Q: What does WC give for substitutional Cu on the Ge site (CuGe) in MnGaGe (space group No. 129) (substituted fraction x = 1/8) (remark: doubtful: it includes the strain energy of another functional's geometry)?
A: The substitutional energy is 0.1 eV.